According to r²SCAN, BiScCl6 [R-3, no. 148] has a ΔH_f of -1.75 eV atom⁻¹.
At the PET-MAD-S 1.6 (machine-learned potential) level, Zn6S2Se3Te [Pm, no. 6] shows a ΔH_f of -0.85 eV atom⁻¹.
At the r²SCAN level, Cu8Ag3 [C2/m] shows a ΔH_f of 0.10 eV atom⁻¹.
At the r²SCAN+D3(BJ) level, HgSbAs [C2/m, no. 12] shows a ΔH_f of 0.11 eV atom⁻¹.
According to r²SCAN, Ba2Ti2SnO8 [C2/m] has a ΔH_f of -2.96 eV atom⁻¹.
At the DFT-LDA level, LiAl2TaO6 [R-3, no. 148] (remark: doubtful: it includes the strain energy of another functional's geometry) shows a ΔH_f of -3.10 eV atom⁻¹.
At the LAK level, Au2Sn3Pb [P4_2/mcm, no. 132] (remark: doubtful: it includes the strain energy of another functional's geometry) shows a ΔH_f of 0.10 eV atom⁻¹.
At the SevenNet-l3i5 (machine-learned potential) level, Cr5Ge3 [I4/mcm] shows a ΔH_f of -0.05 eV atom⁻¹.
At the MACE-MPA-0 (machine-learned potential) level, InSb2Se4 [Cm, no. 8] (Cm-ordered) (remark: doubtful: it includes the strain energy of another functional's geometry) shows a ΔH_f of -0.31 eV atom⁻¹.
According to HSE, Ta5W3 [Im-3m, no. 229] has a ΔH_f of -0.05 eV atom⁻¹.
At the r²SCAN level, LiVTe2 [P6_3/mmc, no. 194] shows a ΔH_f of -0.61 eV atom⁻¹.
According to PET-OMat-S (machine-learned potential), ScTaPd6 [Amm2, no. 38] has a ΔH_f of -0.68 eV atom⁻¹.
According to HSE06+D3(BJ), Ta2SiSeTe [P3m1, no. 156] (remark: doubtful: it includes the strain energy of another functional's geometry) has a ΔH_f of -0.48 eV atom⁻¹.
At the DFT-LDA level, Au3I2ClBr6 [C2/m, no. 12] (remark: doubtful: it includes the strain energy of another functional's geometry) shows a ΔH_f of -0.27 eV atom⁻¹.
According to HSE, Cs2TeCl4I2 [I4/m] has a ΔH_f of -1.22 eV atom⁻¹.
At the GGA-PBEsol level, ordered Hf3Zr0.5Ti0.5N [P4/mmm, no. 123] shows a ΔH_f of -0.77 eV atom⁻¹.